{"formula": "amorphous Ga2O3", "case": "O atom (bonded to 3 Ga at 1.88 to 1.99 Å), non-defective cell, melt-quench realization 4", "xc": "HSE06 on r²SCAN geometries", "remark": "such values missed their lab check; a learned potential made the glass", "¹⁷O NMR quadrupolar coupling parameter C_Q [MHz]": -5.43}
{"formula": "methyl-functionalized amorphous SiO2 (model of SiOCH) with 2.8 Si-CH3/nm² and 1.4 OH/nm²", "case": "reaction [C4H12NSi]* + Ru(PhEt)(Et-chd) → [C4H12NSi]Ru(PhEt)* + Et-chd (Ru(PhEt)(Et-chd) = (1-ethyl-1,4-cyclohexadiene)(ethylbenzene)ruthenium) at a full inhibitor layer of bis(dimethylamino)dimethylsilane (bound by SiMe2(NMe2)2 + H* → SiC4H12N* + C2H7N; 0.7 per nm²), in-plane cell area 1.45 nm², pressure of the gas 10 Pa", "xc": "transition-state theory on r²SCAN+rVV10", "remark": "not checked against measurements; from a constrained structure, not a true saddle; one patch of a glass that a learned potential made; the slab may have a lower form; with estimated vibrations", "log10 of the pre-exponential factor for the reaction from the adsorbed state in s⁻¹ at 250 °C": 12.6, "log10 of the first-order rate constant for reaction of the adsorbed species, in s⁻¹, at 250 °C": -14.9}
{"formula": "hydroxylated hexagonal La2O3(0001) (10.0 OH/nm²)", "case": "surface O atom (bonded to 3 La, and to Si of the adsorbate; 0.1 Å below the adsorbate-free surface's top heavy atom) beside the adsorbed product of the step O-H* + SiMe3(NMe2) → O-SiMe3* + HNMe2, θ = 0.83 nm⁻²", "xc": "r²SCAN ΔSCF on r²SCAN+rVV10 geometries", "remark": "its lab check passed, but had no case like this; one of several forms of this termination; the surface is metastable, as it has a lower form; the substrate's O line converged slowly; the product may have lower forms; a little less sure, as it converged slowly", "ΔE_B(O 1s) relative to the substrate line [eV]": 1.80, "final-state component of the O 1s CLS (referenced to the substrate line) [eV]": 0.95}
{"formula": "the reaction CH3NH* → CH3* + NH* on Si-terminated CoSi2(111)", "xc": "r²SCAN+rVV10//rev-vdW-DF2", "remark": "not checked against measurements", "reaction energy for separately adsorbed reactants and products [eV]": 0.53}
{"formula": "rearranged OH-bearing amorphous InGaZnO4 slab with 5.2 Cl atoms per nm² in place of OH", "case": "removal of one surface atom as GaCl3(g), simulation cell with a 1.16 nm² cross-section parallel to the surface", "xc": "r²SCAN+rVV10", "remark": "not checked against measurements; a rebuilt layer, which a real surface needn't reach; an upper bound; one patch of a glass that a learned potential made", "minimum removal energy over the sites sampled, any ligands coming from the surface [eV]": 4.81}
{"formula": "thermal ALD of IrSi on Si-terminated IrSi(011) (axes b < a < c) from IrCl3, then SiH3Cl", "case": "doses: 10 Pa for 2 s then 100 Pa for 10 s, with 5 s purges", "xc": "a mean-field microkinetic model on rev-vdW-DF2 (worse than guessing on published processes)", "remark": "this model missed its lab check; growth from the precursor alone may be false; some by-products' volatility is assumed; saturation is unsure, as dense layers rebuild the surface; self-limited growth, off the film's composition; growth may be false, as a reactant would probably just condense", "net growth per cycle (GPC) of Ir at 100 °C [atoms/nm²]": 0.79, "net growth per cycle (GPC) of Si at 100 °C [atoms/nm²]": 0.00}
{"formula": "polar Pca2₁ HfO2 containing Sc on 6.25% of cation sites together with compensating O-site vacancies on 1.56% of O sites", "case": "Hf30Sc2O63 SQS (one configuration), (001) film, in-plane strain +3% biaxial, single domain, long axis labelled 1, polarization axis labelled 3 with its sense taken from the fluorite parent", "xc": "r²SCAN+rVV10", "remark": "not checked against measurements", "elastic modulus C11 [GPa]": 161, "elastic modulus C22 [GPa]": 348, "elastic modulus C33 [GPa]": 343, "elastic modulus C23 [GPa]": 97, "elastic modulus C13 [GPa]": 41, "elastic modulus C12 [GPa]": 29}
{"formula": "substitutional F at the O site in a-InGaZnO with In:Ga:Zn = 2:3:1", "case": "at an O site with original bond lengths of 1.84 and 1.85 Å (Ga–O) and 2.16 Å (In–O), E_F at the CBM, relative to ½F2 and ½O2", "xc": "DD-PBE0", "remark": "a learned potential made the glass; not checked against measurements; one site in one model; the ion has left its site, so it's more like an interstitial near a neutral vacancy", "ΔE_f (charge -1) [eV]": 0.66}
{"formula": "4H-SiC", "case": "H–H defect pair (H_{i}–H_{i}), 4H polytype, charge -1, spin 1/2, about C1 symmetry, nucleus: Si with 4 C at 1.89 to 1.90 Å and 1 H at 1.95 Å, 1.95 Å from the atom with the most spin", "xc": "hybrid DFT (HSE06)", "remark": "this charge is never the stable one; the isotropic part lacks core polarization", "smallest-magnitude principal value of the ²⁹Si hyperfine tensor [MHz]": -28.7, "middle principal silicon-29 HFC value by magnitude [MHz]": -30.0, "silicon-29 hyperfine interaction along the principal axis of strongest coupling [MHz]": -30.5}
{"formula": "1L-GeS in the SnS-type phase", "case": "at +4% strain along the armchair axis with the other axis held, in a form with the polar displacement turned along the zigzag axis, on the polar form's lattice", "xc": "DFT-PBEsol", "remark": "not checked against measurements", "relative energy E_rel with the polar configuration as reference [meV per 4-atom cell]": 198.01}
{"formula": "BCl3 on the pristine bixbyite Y2O3 (111) surface", "case": "molecular adsorbate, areal density 0.52 nm⁻²", "xc": "r²SCAN+rVV10", "remark": "at best metastable, as a reacted form is lower in r2SCAN+rVV10", "E_def(surface) [eV]": 0.81, "adsorbate preparation energy [eV]": 2.68, "interaction energy between the distorted adsorbate and distorted surface [eV]": -6.95, "non-local dispersion part of the adsorption energy [eV]": -0.33, "change in zero-point vibrational energy on adsorption [eV]": 0.02, "top harmonic vibrational wavenumber of the adsorbate [cm-1]": 1151}
{"formula": "α-GeSe", "case": "Y atom occupying a Ge lattice site (YGe)", "xc": "r²SCAN+rVV10 with HSE06 band edges", "remark": "a further charge may be stable; this method missed its lab check", "maximum stable charge state, q_max [e]": 1, "lowest value of q among the stable charge states [e]": 0.00}
{"formula": "HfF4(100) slab", "case": "ligand transfer F* + SiCl2(CH3)2 → Cl* + SiFCl(CH3)2, which hands Cl to a top Hf atom (originally bonded to 6 F), simulation cell with a 1.52 nm² cross-section parallel to the surface", "xc": "transition-state theory on RPBE//r²SCAN+rVV10", "remark": "r2SCAN+rVV10 missed its lab check on barriers", "log10 of the pseudo-first-order rate constant in s⁻¹ per free site, from the gas at 1 Torr and 150 °C": -15.8, "log10 of the pseudo-first-order rate constant in s⁻¹ per free site, from the gas at 1 Torr and 250 °C": -12.8, "log10 of the pseudo-first-order rate constant in s⁻¹ per free site, from the gas at 1 Torr and 350 °C": -10.8}
{"formula": "β-Si3N4(0001) with 6.0 OH/nm² and 6.0 NH/nm²", "case": "MoO2Cl2 adsorbed on a full inhibitor layer of (dimethylamino)trimethylsilane (bound by SiMe3(NMe2) + H* → SiC3H9* + C2H7N; 2.0 per nm²), less one molecule per cell,, cell footprint 1.50 nm²", "xc": "HSE06-D3(BJ)//r²SCAN+rVV10", "remark": "not checked against measurements; the slab has a lower form", "molecular adsorption energy (negative if bound) [eV]": -0.87}
{"formula": "gas-phase reaction Pt(MeCp)(CH3)3 → Pt(MeCp)(CH3) + C2H6", "xc": "transition-state theory on r²SCAN-D4//PBE0-D3(BJ) with Lindemann falloff", "remark": "the same calculation in ωB97M-V missed its lab check on main-group rates", "log10 of the rate coefficient in s⁻¹ at 300 °C with N2 as bath gas at 100 Pa": -5.1}
{"formula": "the gas-phase reaction GaH2F → GaHF + H", "xc": "a collision-limit estimate on ωB97M-V//PBE0-D3(BJ)", "remark": "not checked against measurements", "upper limit of log10 k∞ (k∞ in s⁻¹) at 200 °C": -19.3, "upper limit of log10 k∞ (k∞ in s⁻¹) at 300 °C": -13.0, "upper limit of log10 k∞ (k∞ in s⁻¹) at 400 °C": -8.5}
{"formula": "the gas-phase reaction Hf(CH3)2Cp2 + cyclo[NHSiH2NHSiH2] → Hf(cyclo[NSiH2NHSiH2])(CH3)Cp2 + CH4", "case": "second reactant: a molecular model of a silazane ring of two Si; surface modeled: silicon nitride", "xc": "transition-state theory with Eckart tunneling on ωB97M-V//ωB97X-D3(BJ)", "remark": "not checked against measurements; a structure keeps a stray imaginary mode", "common logarithm of the high-pressure limiting rate coefficient in cm³ molecule⁻¹ s⁻¹ at 100 °C": -23.3, "common logarithm of the high-pressure limiting rate coefficient in cm³ molecule⁻¹ s⁻¹ at 200 °C": -22.0, "common logarithm of the high-pressure limiting rate coefficient in cm³ molecule⁻¹ s⁻¹ at 300 °C": -21.1, "common logarithm of the high-pressure limiting rate coefficient in cm³ molecule⁻¹ s⁻¹ at 400 °C": -20.4}
{"formula": "cubic rocksalt (B1) GaN with 25% dysprosium substitution on the cation sublattice", "case": "cell and ions relaxed to zero stress, single Ga36Dy12N48 SQS cell", "xc": "HSE06 on r²SCAN+rVV10 geometries", "remark": "not checked against measurements; 4f levels left out", "valence-band-edge shift from the wurtzite phase, referenced to the anions [eV]": 0.44, "conduction band minimum relative to that of the wurtzite phase, anion-aligned [eV]": 0.00}
{"formula": "Nb", "sg": "No. 229", "case": "hop of a single Cr impurity into an adjacent Nb vacancy, hop length 2.86 Å, hop vector (0.5, 0.5, 0.5) in units of the lattice vectors a, b, c", "xc": "PBEsol + a wind-force scattering model", "remark": "the same calculation in r2SCAN missed its lab check; its sign is often wrong in transition metals", "electron-wind coefficient K = Z*_wind ρ for current along the jump (negative for a push along the electron flow) [uOhm cm]": 67}
{"formula": "anatase-type TiO2 with Ti-site co-doping by 2 Ga and 1 Mo per 8 formula units", "case": "Cm symmetry, lowest in energy of the configurations tested, zero-stress cell, axes as in ideal anatase (a ≤ b), single domain at constant strain and 0 K", "xc": "r²SCAN+rVV10 with PBEsol's Born charges and ε∞", "remark": "this method missed its lab check", "effective dielectric constant along the b axis over a ±1 MV/cm field range": 41.9, "induced polarization along b at 1 MV/cm (stiffer sense) [μC cm⁻²]": 3.57, "stored energy density U under an electric field of 1 MV/cm in the less polarizable sense along b [J/cm³]": 1.75, "b-axis polarization induced by a 1 MV/cm field of the softer polarity [μC cm⁻²]": 3.67, "W_st (1 MV/cm, E ∥ b, softer sense) [J/cm³]": 1.82}
{"formula": "*AlClF2 → *AlF2 + *Cl on RuAl(100) (Al-terminated)", "xc": "optB88-vdW//rev-vdW-DF2", "remark": "the same calculation in rev-vdW-DF2 missed its lab check", "activation barrier relative to the adsorbed reactant [eV]": 0.82, "transition-state energy referenced to the vapor-phase reactant [eV]": -2.03}
{"formula": "Si (001) (2×1 phase, H-capped elsewhere)", "case": "band of the symmetric Si-H stretch of SiH3 bonded to Si (one mode per cell) at the reacting site after the step Si2H6(g) → Si2H5* + H* (at the two atoms of one dimer (bare Si and bare Ge)), cell covering 2.4 square nanometres", "xc": "rev-vdW-DF2", "remark": "the product may have lower forms", "mean length of the bonds involved in the stretch [Å]": 1.497}
{"formula": "breakdown of CH3C(O)CHC(O)O already adsorbed on copper (111) into CH3C(CH)O* and CO2*", "xc": "optB88-vdW//rev-vdW-DF2", "remark": "not checked against measurements", "reaction energy for separately adsorbed reactants and products [eV]": 0.20}
{"formula": "Si32P4O74 supercell representing PSG with Si/P = 8", "case": "one Kr atom", "xc": "r²SCAN+rVV10", "remark": "not checked against measurements; the glass is a bond-switching model; in some cells the gas only turns or shifts at the saddle, or counted from a lower form of the glass", "median of E_TS − E_gas for permeation over 5 cells (TS: highest point of the easiest path through the glass, gas: free-gas reference state) [eV]": 1.50, "activation energy for permeation with ZPE correction (peak of the most favourable route through the glass, measured from the free gas, median across 5 cells) [eV]": 1.51, "median E_a for diffusion (highest transition state on the easiest route through the glass vs. the most stable site, n = 5 cells) [eV]": 1.70, "diffusion barrier height ΔE‡ + ΔZPE (highest point of the easiest path through the glass minus the lowest site, median of 5 cells) [eV]": 1.71}